Calculated properties

compound	system	method	remark	nuclear quadrupole coupling constant C_Q of ²H [MHz]	ηQ
InGaZnO4 (amorphous, quench rate = 3 K/ps)	H atom (neighbours Ga at 1.58 Å (which has 4 O), Zn at 2.01 Å (4 O); nearest O at 2.41 and 2.49 Å) at interstitial H (charge -1; as H on metal; nearest metals Ga at 1.6 Å, Zn at 2.0 Å, Zn at 2.4 Å, Ga at 3.1 Å and Zn at 3.1 Å)	DFT-r2SCAN	such values missed their lab check, which had only other elements; a learned potential made the glass; usually not the lowest form at this charge	0.078	0.12